Task: estimate the MACE-MPA-0 (machine-learned potential) result for the (100) surface of RuCo2Cu intermetallic (#119) (5.3 Å film).
Answer: surface formation energy 2.19 J m⁻²

Task: estimate the LDA result for a (100)-oriented Ca1 F1 H1 O1 surface (#31) (5.3 Å film) (remark: doubtful: it includes the strain energy of another functional's geometry).
Answer: surface formation energy 1.07 J m⁻²

Task: estimate the PBEsol result for the (010) surface of scandium indium nitride ScIn4N5 (#8) (5.3 Å film).
Answer: surface formation energy 1.53 J m⁻²

Task: estimate the LDA result for the (110) surface of BaCu4P2 (C2/m) (7.6 Å film) (remark: doubtful: this method may have relaxed the cell to another structure than the given one).
Answer: surface formation energy 1.26 J m⁻²

Q: What does PBEsol give for the (001) surface of GaAlP2 (P2/m) (19.4 Å film)?
A: The surface formation energy is 0.41 J m⁻².

Q: What does PBEsol give for a (11-20)-oriented Ga2 In2 S1 Te3 surface (#160) (6.2 Å film)?
A: The surface formation energy is 0.35 J m⁻².

Task: estimate the PET-OMAD-S (machine-learned potential) result for the (101) surface of vanadium molybdenum boride VMo2B2 (#127) (6.9 Å film).
Answer: surface formation energy 3.71 J m⁻²

Q: What does r²SCAN give for the (11-20) surface of gallium aluminum arsenide Ga3AlAs4 (#156) (10.0 Å film)?
A: The surface formation energy is 0.67 J m⁻².

Q: What does rev-vdW-DF2 give for a (11-20)-oriented hexagonal VSi2 surface (9.8 Å film) (remark: doubtful: it includes the strain energy of another functional's geometry)?
A: The surface formation energy is 2.47 J m⁻².

Q: What does PET-OMat-S (machine-learned potential) give for the (110) surface of Co2Pt2Ni7 (C2/m) (9.7 Å film)?
A: The surface formation energy is 2.47 J m⁻².

Q: What does MACE-MPA-0 (machine-learned potential) give for a (010)-oriented Ge1 Se6 Sn5 surface (#12) (18.7 Å film)?
A: The surface formation energy is 0.21 J m⁻².

Task: estimate the HSE03 result for the (110) surface of Au8Ge (I4/mmm) (12.3 Å film) (remark: doubtful: it includes the strain energy of another functional's geometry).
Answer: surface formation energy 0.92 J m⁻²

Q: What does HSE06 give for the (100) surface of Ag2CuInS4 (I-4) (8.4 Å film) (remark: doubtful: it includes the strain energy of another functional's geometry)?
A: The surface formation energy is 0.11 J m⁻².

Q: What does PBEsol give for the (100) surface of Pt2Ni8Ga intermetallic (#12) (12.3 Å film)?
A: The surface formation energy is 2.70 J m⁻².

Task: estimate the HSE06 result for the (10-11) surface of Pt3Zn2 (R-3m) (4.8 Å film) (remark: doubtful: it includes the strain energy of another functional's geometry).
Answer: surface formation energy 1.74 J m⁻²

Task: estimate the r²SCAN result for the (100) surface of Ca3Pd intermetallic (#62) (7.7 Å film).
Answer: surface formation energy 0.64 J m⁻²